* wurtzite GaN (P63mc), B on Ga's site next to interstitial N, charge +2, Cs symmetry, local vibrational mode: the 3rd highest of 11: r2SCAN mode frequency (harmonic) 973 1/cm, harmonic LVM frequency (defect nitrogen as ¹⁵N instead of ¹⁴N) 968 1/cm, harmonic wavenumber ν̃ after ¹¹B → ¹⁰B isotope substitution of the defect boron atom 987 1/cm
* H-passivated Si(100)-2×1 surface made up of H–Si–Si–H dimers, band of the scissor of CH2 bonded to two C (one mode per cell) at the reacting site after the step Si-H* + Ru(EtCp)(dmpd) → Si-Ru(EtCp)* + Hdmpd (dmpd = 2,4-dimethylpentadienyl), computational cell 1.2 nm² in area: r²SCAN+rVV10 (remark: the product may have lower forms) harmonic normal-mode frequency 1454 1/cm
* amorphous SiO$_2$ with 4.1 OH/nm², band of the antisymmetric C-H stretch of CH3 bonded to N (the lower in wavenumber of 2 such; 2 modes per cell) at the reacting site before the step (O)2Hf(NEtMe)2* + H2O → (O)2Hf(NEtMe)(OH)* + HNEtMe (earlier: Hf(NEtMe)4 binds at O-H and loses NEtMe as HNEtMe, then the grafted group loses NEtMe as HNEtMe to another O-H), computational cell 1.5 nm² in area: PBEsol (remark: such values missed their lab check in r2SCAN+rVV10; one small patch, and a learned potential made the glass) intensity-weighted harmonic frequency ΣI_iω_i/ΣI_i 2916 1/cm
* bare (110)-oriented Mo, band of the Ga-C stretch of CH3 bonded to Ga and Mo (one mode per cell) at the reacting site after the step GaMe3 → GaMe2* + Me*, computational cell 1.1 nm² in area: r²SCAN+rVV10 (remark: such values missed their lab check in r2SCAN+rVV10; the product may have lower forms) harmonic normal-mode frequency 451 1/cm, ν̃_harm with H replaced by ²H 405 1/cm
* β-Si3N4(0001) with 6.0 NH2 and 6.0 NH per nm², band of the Si-N stretch of NH2 bonded to Si (mixed with the motion of the slab's own bonds; the lower in wavenumber of 2 such; one mode per cell) at the reacting site after the step Ru(dmbd)(CO)3 → Ru(dmbd)(CO)2* + CO (dmbd = 2,3-dimethylbutadiene), 1.5 nm² cell: r²SCAN+rVV10 (remark: such values missed their lab check in r2SCAN+rVV10; the product may have lower forms) harmonic normal-mode frequency 808 1/cm, ν̃_harm with H replaced by ²H 775 1/cm
* hydroxylated monoclinic HfO2(-111), with 2.3 terminal OH and 2.3 bridging OH per nm², band of the bend of OH bonded to Hf (one mode per cell) at the reacting site before the step O-H* + RuCp2 → O-Ru(C5H5)* + CpH, 1.3 nm² cell: r²SCAN+rVV10 (remark: such values missed their lab check in r2SCAN+rVV10) harmonic normal-mode frequency 691 1/cm
* hexagonal lanthanum(III) oxide (P-3m1, #164), Si replacing La, charge +1, nearly C3v symmetry, local vibrational mode: the 3rd highest of 3, mainly a stretch of O-Si: r2SCAN (remark: its lab check passed, but had no case like this) mode frequency (harmonic) 774 1/cm, ω$_{harm}$ (defect ²⁸Si → ³⁰Si) 765 1/cm
* bare (0001)-oriented Ru, band of the C-O stretch of CO bonded to Ni and Ru (2 modes per cell) at the reacting site after the step Ni(CO)4 → Ni(CO)3* + CO*, computational cell 1.0 nm² in area: rev-vdW-DF2 (remark: such values missed their lab check in r2SCAN+rVV10; the product may have lower forms) intensity-weighted harmonic frequency ΣI_iω_i/ΣI_i 1858 1/cm
* 4H-carborundum, Sc replacing Si adjacent to the F interstitial, 4H polytype, charge -2, Cs symmetry, local vibrational mode: the 2nd highest of 4, mostly of atoms other than the defect's F: RPBE at r²SCAN's lattice mode frequency (harmonic) 1039 1/cm
* Ge(111), with one H on each top Ge atom, band of the rock of CH3 bonded to N (the 2nd highest in wavenumber of 3 such; 3 modes per cell) at the reacting site after the step Ge-H* + Hf(NMe2)4 → Ge-Hf(NMe2)3* + HNMe2, 1.2 nm² cell: PBEsol (remark: the product may have lower forms) intensity-weighted harmonic frequency ΣI_iω_i/ΣI_i 1098 1/cm
* amorphous InGaZnO$_4$ with 6.9 OH/nm², loss peak (mostly the O-H stretch of hydrogen-bonded OH bonded to Ga and In; the lower in wavenumber of 2 such) in the infrared difference spectrum (after less before, reacting groups only, field normal to the surface, 20 cm-1 line width) of the step O-H* + O-SiH2(NEt2)* → (O)2SiH2* + HNEt2 (earlier: SiH2(NEt2)2 binds at O-H and loses NEt2 as HNEt2), computational cell 1.2 nm² in area: r²SCAN+rVV10 (remark: such values missed their lab check in r2SCAN+rVV10; one small patch, and a learned potential made the glass; the product may have lower forms) harmonic normal-mode frequency 3249 1/cm
* (110) face of GaAs whose topmost Ga atoms each carry one OH and whose topmost As atoms each carry one H, band of the Si-O stretch of O bonded to Ga and Si (mixed with the Ga-O stretch of O bonded to Ga and Si; one mode per cell) at the reacting site after the step O-H* + SiMe3(NMe2) → O-SiMe3* + HNMe2, computational cell 1.4 nm² in area: r²SCAN+rVV10 (remark: the product may have lower forms) harmonic normal-mode frequency 956 1/cm, ν̃_harm with H replaced by ²H 946 1/cm
* magnesia (MgO), B replacing Mg adjacent to B replacing Mg, charge -1, C2v symmetry, local vibrational mode: the highest of 5, shared by the defect's B and B: r2SCAN (remark: its lab check passed, but had no case like this) mode frequency (harmonic) 1429 1/cm, harmonic vibrational wavenumber after ¹¹B → ¹⁰B substitution at both B sites of the defect 1494 1/cm